Calculated properties

Q: What does r2SCAN+rVV10 give for the α-Al2O3(0001)-supported Ir_2 cluster (bare support) (not reacted with the substrate) (remark: this method missed its lab check; the heaped form may be barely stable, or a saddle; the flat form isn't level)?
A: The energy of the heaped or upright form less the flat-lying form is 0.85 eV.

Task: estimate the GGA-PBEsol result for a 4-atom Al cluster on TiN(111), with a full layer of NH in the places of the next N (unreacted with the surface) (remark: the same calculation in r2SCAN+rVV10 missed its lab check; an idealized termination).
Answer: energy of the heaped or upright form less the flat-lying form -0.40 eV

Q: What does GGA-PBEsol give for a 6-atom Au cluster on α-cristobalite SiO2(101) with 4.9 single silanols per nm² (unreacted with the surface) (remark: the same calculation in r2SCAN+rVV10 missed its lab check; the flat form isn't level)?
A: The energy of the heaped or upright form less the flat-lying form is -0.52 eV.

Q: What does r2SCAN+rVV10 give for 3-atom Bi cluster on H-covered Si(100)-(2×1), each dimer atom bearing one H (not reacted with the substrate) (remark: this method missed its lab check; rests on an intact structure that is metastable against reacting with the surface)?
A: The energy of the heaped or upright form less the flat-lying form is -0.09 eV.

Task: estimate the rev-vdW-DF2 result for monolayer MoS2 with an adsorbed Rh_6 cluster (not reacted with the substrate) (remark: the same calculation in r2SCAN+rVV10 missed its lab check; the flat form isn't level).
Answer: energy of the heaped or upright form less the flat-lying form -0.41 eV